Within DFT (r2SCAN), H_i defect in amorphous In-W oxide, cation ratio In:W = 5:1 (165-atom supercell, sample 2) (remark: a learned potential made the glass; not checked against measurements) is found to have a mean energy over all O sites, relative to the most stable form found (charge +1) of 1.09 eV and a standard deviation of the energy over all O sites (charge +1) of 0.40 eV. interstitial H in amorphous In-Hf-Zn oxide (In:Hf:Zn = 3:1:2) (145-atom sample no. 2) was studied in DFT (r2SCAN) (remark: a learned potential made the glass; not checked against measurements), where its mean energy over all O sites, relative to the most stable form found (charge +1) equals 0.76 eV and its standard deviation of the energy over all O sites (charge +1) equals 0.36 eV.